{"compound": "LaSb5O12(10-14) (R-3m) with a Ni3Se2(11-20) (R32) overlayer, lattice match 2", "method": "r²SCAN+rVV10 with HSE06 band edges", "remark": "this method failed a lab check: a barrier's change between two metals on one substrate", "n-type SBH [eV]": 1.68, "p-type SBH [eV]": 3.03}
{"compound": "Nb on Si(110)", "method": "r²SCAN with HSE06 band edges", "remark": "this method failed a lab check: a barrier's change between two contacts on one III–V crystal; this method failed a lab check: a barrier's change between two nitrides or other such compounds on Si or Ge", "n-type SBH [eV]": 0.323, "p-type SBH [eV]": 0.796, "measured": "Nb on Si: Schottky barrier for electrons = 0.59 eV (n-type; contact is a silicide of the listed metal), Schottky barrier for holes = 0.41 eV (p-type Si)"}
{"compound": "RbHoS2(0001) (R-3m) with a MoSi2(110) (I4/mmm) overlayer, lattice match 2", "method": "r²SCAN+rVV10 with HSE06 band edges", "remark": "this method failed a lab check: a barrier's change between two metals on one substrate; 4f levels left out", "n-type SBH [eV]": 2.87, "p-type SBH [eV]": 0.281}
{"compound": "BeTe(110) (F-43m) with a Hf(10-11) (P63/mmc) overlayer", "method": "r²SCAN+rVV10 with HSE06 band edges", "remark": "this method failed a lab check: a barrier's change between two metals on one substrate", "n-type SBH [eV]": 0.978, "p-type SBH [eV]": 1.41}
{"compound": "interface between Re(0001) and baddeleyite-structured ZrO2(−111)", "method": "r²SCAN+rVV10 with HSE06 band edges", "n-type SBH [eV]": 1.63}
{"compound": "HfGe on Ge(110)", "method": "r²SCAN with HSE06 band edges", "n-type SBH [eV]": 0.635, "p-type SBH [eV]": 0.0174}
{"compound": "MgGeO3(110) (C2/c) with a Bi(01-15) (R-3m) overlayer", "method": "r²SCAN+rVV10 with HSE06 band edges", "remark": "this method failed a lab check: a barrier's change between two metals on one substrate", "n-type SBH [eV]": 0.771, "p-type SBH [eV]": 3.81}
{"compound": "MgTe2O5(010) (Pbcn) with a Re(10-10) (P63/mmc) overlayer", "method": "r²SCAN+rVV10 with HSE06 band edges", "remark": "this method failed a lab check: a barrier's change between two metals on one substrate", "n-type SBH [eV]": 2.15, "p-type SBH [eV]": 1.12}
{"compound": "BaSiO3(001) (P212121) with a NbSi2(0001) (P6222) overlayer", "method": "r²SCAN+rVV10 with HSE06 band edges", "remark": "this method failed a lab check: a barrier's change between two metals on one substrate", "n-type SBH [eV]": 1.30, "p-type SBH [eV]": 5.16}
{"compound": "ZnGeAs2(110) (I-42d) with a LaMg(110) (Pm-3m) overlayer", "method": "r²SCAN+rVV10 with HSE06 band edges", "remark": "this method failed a lab check: a barrier's change between two metals on one substrate", "n-type SBH [eV]": 0.366, "p-type SBH [eV]": 0.655}
{"compound": "interface between Ta(110) and MgO(110)", "method": "r²SCAN+rVV10 with HSE06 band edges", "n-type SBH [eV]": 2.39}
{"compound": "In4Te3(010) (Pnnm) with a LiPd(10-10) (P-6m2) overlayer", "method": "r²SCAN+rVV10 with HSE06 band edges", "remark": "this method failed a lab check: a barrier's change between two metals on one substrate", "n-type SBH [eV]": 0.205, "p-type SBH [eV]": 0.261}
{"compound": "Ho on ZnSe(001)", "method": "r²SCAN with HSE06 band edges", "remark": "this method failed a lab check: a barrier's change between two contacts on one III–V crystal; this method failed a lab check: a barrier's change between two nitrides or other such compounds on Si or Ge; 4f levels left out", "n-type SBH [eV]": 0.0916, "p-type SBH [eV]": 2.20}
{"compound": "TlInSe2(110) (I4/mcm) with an Ag(111) (Fm-3m) overlayer", "method": "r²SCAN+rVV10 with HSE06 band edges", "remark": "this method failed a lab check: a barrier's change between two metals on one substrate", "n-type SBH [eV]": -0.0211, "p-type SBH [eV]": 0.969}
{"compound": "GaAs(100) (F-43m) with a Co2MnGa(100) (Fm-3m) overlayer, lattice match 2", "method": "r²SCAN+rVV10 with HSE06 band edges", "remark": "this method failed a lab check: a barrier's change between two metals on one substrate", "n-type SBH [eV]": 0.966, "p-type SBH [eV]": 0.340}
{"compound": "CdSe(110) (F-43m) with a TbMg(110) (Pm-3m) overlayer", "method": "r²SCAN+rVV10 with HSE06 band edges", "remark": "this method failed a lab check: a barrier's change between two metals on one substrate; 4f levels left out", "n-type SBH [eV]": -0.361, "p-type SBH [eV]": 1.75}